Computed values

We ran r2SCAN, for the best-conducting or the mean polarisation on gamma-ZrH (remark: above a zero of ε1 at 2.33 eV that is too damped to count) and found that its lowest plasmon energy for the electric field along the most conductive direction or averaged over directions is 8.12 eV.
We ran r2SCAN, for the best-conducting or the mean polarisation on Nb₂SnC MAX phase (remark: above a zero of ε1 at 2.01 eV that is too damped to count) and found that its lowest plasmon energy for the electric field along the most conductive direction or averaged over directions is 18.49 eV.
We ran r2SCAN+rVV10, for the best-conducting or the mean polarisation on orthorhombic La₅In₂ [Ibam] and found that its lowest plasmon energy for the electric field along the most conductive direction or averaged over directions is 11.18 eV.
When cubic Ni₈Pd₃As₄ [Fm3̄m] is calculated with r2SCAN, for the best-conducting or the mean polarisation (remark: above a zero of ε1 at 2.70 eV that is too damped to count), the lowest plasmon energy for the electric field along the most conductive direction or averaged over directions is 19.80 eV.
When Hf4AlSi [I422] is calculated with r2SCAN+rVV10, for the best-conducting or the mean polarisation (remark: above a zero of ε1 at 1.91 eV that is too damped to count), the lowest plasmon energy for the electric field along the most conductive direction or averaged over directions is 18.35 eV.
When D022 HfAl₃ [I4/mmm] (wavelength: 633, thickness: 10) is calculated with r2SCAN, for the best-conducting or the mean polarisation (remark: above a zero of ε1 at 1.10 eV that is too damped to count), the lowest plasmon energy for the electric field along the most conductive direction or averaged over directions is 16.67 eV.
When orthorhombic TaFeAs [Pnma] is calculated with r2SCAN, for the best-conducting or the mean polarisation, the lowest plasmon energy for the electric field along the most conductive direction or averaged over directions is 22.52 eV.
We ran r2SCAN, for the best-conducting or the mean polarisation on Sr3Hg2 [P4/mbm] and found that its lowest plasmon energy for the electric field along the most conductive direction or averaged over directions is 3.99 eV.
We ran r2SCAN, for the best-conducting or the mean polarisation on orthorhombic Pr₂Cd₅ [Ibam] (remark: above a zero of ε1 at 1.20 eV that is too damped to count) and found that its lowest plasmon energy for the electric field along the most conductive direction or averaged over directions is 9.99 eV.
We ran r2SCAN+D4, for the best-conducting or the mean polarisation on BiSc3Te2 [Immm] (remark: above a zero of ε1 at 1.24 eV that is too damped to count) and found that its lowest plasmon energy for the electric field along the most conductive direction or averaged over directions is 16.20 eV.
We ran r2SCAN, for the best-conducting or the mean polarisation on rhombohedral Mn₆Fe₇ [R3̄m] (wavelength: 633, thickness: 10) (remark: above a zero of ε1 at 0.50 eV that is too damped to count) and found that its lowest plasmon energy for the electric field along the most conductive direction or averaged over directions is 10.06 eV.
When ThSi2-type YSi2 [I41/amd] is calculated with r2SCAN, for the best-conducting or the mean polarisation, the lowest plasmon energy for the electric field along the most conductive direction or averaged over directions is 15.80 eV.